First-principles data

1. hafnium zirconium niobium nitride Hf2ZrNbN4 (#47): MACE-MPA-0 (machine-learned potential) volume 11.7 Å³ per atom
2. BaRuP (P4/nmm), on the lattice of SrRuP: PBEsol electronic DOS in a window of about ±0.2 eV centered on the Fermi energy 0.778 states/eV per atom, polarization-averaged intraband plasma energy 3.039 eV, Drude plasma frequency for light polarized in the basal plane 2.946 eV, Drude plasma energy ħω_p along the c axis 3.217 eV, (ρλ)_avg over directions 16.94 10⁻¹⁶ Ω m², ab-plane ρ × λ 18.82 10⁻¹⁶ Ω m²